Calculated properties

Crystal  Symmetry  Case  Functional  Remark  Transverse orbital magnetoresistance Δρ/ρ at Bλ = 100 T nm (averaged over three axes) [%]  Transverse orbital magnetoresistance Δρ/ρ at Bλ = 1000 T nm (averaged over three axes) [%]  Longitudinal Lorentz-force magnetoresistance Δρ/ρ$_{0}$ (three-axis mean, B × mean free path = 100 T nm) [%]  Longitudinal Lorentz-force magnetoresistance Δρ/ρ$_{0}$ (three-axis mean, B × mean free path = 1000 T nm) [%]
Ti3SiC2  P63/mmc  r2SCAN structure  PBEsol + Boltzmann transport with a constant mean free path  not checked against measurements  1.0  20  0.38  5.4
BaIr$_{2}$Si$_{2}$  P2$_{1}$/c  r2SCAN structure, axes b < c < a  LAK + Boltzmann transport with a constant mean free path  not checked against measurements  1.6  51  0.84  17